Calculated properties

optB88-vdW//rev-vdW-DF2 gives the reaction W((CH3)3CN)2(N(CH3)2)2* + H* → W((CH3)3CN)2(N(CH3)2)* + HN(CH3)2* on Si-terminated tetragonal WSi2(112) (remark: this method puts whole depositions too far uphill) a reaction energy with each species adsorbed separately of -0.51 eV.